Calculated properties

[DFT (PBEsol)] YScTe3 [P2_1/m]: elastic-constant Debye temperature T_D = 185.8 K
[PET-OMat-S (machine-learned potential)] In2B2PAs3 [Cm]: elastic-constant Debye temperature T_D = 332.3 K
[SevenNet-0 (machine-learned potential)] Ta3HfO8 [Pmmm]: elastic-constant Debye temperature T_D = 374.2 K
[DFT (PBEsol)] Pt5In2 [Cccm]: elastic-constant Debye temperature T_D = 239.3 K
[PET-OMat-S (machine-learned potential)] In6Te4SeS3 [P1]: elastic-constant Debye temperature T_D = 189.3 K
[BEEF-vdW] LuScCF2 [C2/m]: elastic-constant Debye temperature T_D = 371.9 K
[hybrid DFT (HSE06)] Be2Zn4TeSe5 [Cm]: elastic-constant Debye temperature T_D = 300.0 K
[PET-OMAD-S (machine-learned potential)] Ir2PbGe [Pmc2_1]: elastic-constant Debye temperature T_D = 225.5 K
[DFT (r2SCAN)] Ga2In2P3As [Cmm2]: elastic-constant Debye temperature T_D = 342.1 K
[DFT (PBEsol)] PtPd5Cu6 [Cmmm]: elastic-constant Debye temperature T_D = 298.7 K
[SevenNet-l3i5 (machine-learned potential)] Hf2Zr4Pt3AuNi2Al6 [Cm]: elastic-constant Debye temperature T_D = 193.8 K
[DFT (r2SCAN)] K2Ag2ZrTe4 [C222]: elastic-constant Debye temperature T_D = 128.5 K
[PET-OMAD-S (machine-learned potential)] W2S5O [I4/mmm]: elastic-constant Debye temperature T_D = 342.1 K
[DFT (PBEsol)] In3PSb2 [Cm]: elastic-constant Debye temperature T_D = 214.4 K
[DFT (r2SCAN)] La2Yb2Se5S [Cm]: elastic-constant Debye temperature T_D = 238.8 K
[PET-OMat-S+D3(BJ) (machine-learned potential)] CaSrZnBi2 [Cmc2_1]: elastic-constant Debye temperature T_D = 175.9 K
[DFT (PBEsol)] HfTiN [C2/m]: elastic-constant Debye temperature T_D = 427.7 K
[DFT (PBEsol)] Nb2Co3Ag [Ama2]: elastic-constant Debye temperature T_D = 370.1 K
[DFT (PBEsol)] SrSn2Se3 [Pmc2_1]: elastic-constant Debye temperature T_D = 201.3 K
[SevenNet-0 (machine-learned potential)] NbW3Co3NiGe4 [Pm]: elastic-constant Debye temperature T_D = 242.4 K
[DFT (PBEsol)] CaMgLa2 [P4mm]: elastic-constant Debye temperature T_D = 198.1 K
[EAM (force field)] Ti8Ta4CoNi3 [I4/mmm] (remark: doubtful: it relaxed to a cell whose proportions differ from the given one's by over 8%): elastic-constant Debye temperature T_D = 269.9 K
[DFT (PBEsol)] Mg3Au2In [Pmc2_1]: elastic-constant Debye temperature T_D = 190.9 K
[DFT (PBEsol)] Au2AgZn [P4/mmm]: elastic-constant Debye temperature T_D = 173.5 K
[DFT (PBEsol)] MgNiIn [Pnma]: elastic-constant Debye temperature T_D = 291.3 K
[DFT (r2SCAN)] ZrTi2WC4 [C2/m]: elastic-constant Debye temperature T_D = 747.5 K
[DFT (PBEsol)] TiCo2NiSi2 [Pmn2_1]: elastic-constant Debye temperature T_D = 473.9 K
[PET-OMat-S (machine-learned potential)] InGa4P2N2Sb [Imm2]: elastic-constant Debye temperature T_D = 348.5 K
[DFT (PBEsol)] Hf2MoPtSi2 [Pmn2_1]: elastic-constant Debye temperature T_D = 359.8 K
[DFT (PBEsol)] InAlSe2 [P-1]: elastic-constant Debye temperature T_D = 176.9 K
[hybrid DFT (HSE06)] In2Al2PSb3 [Cmm2]: elastic-constant Debye temperature T_D = 271.3 K
[DFT (PBEsol)] V4Cr3Ru [Pmmm]: elastic-constant Debye temperature T_D = 527.8 K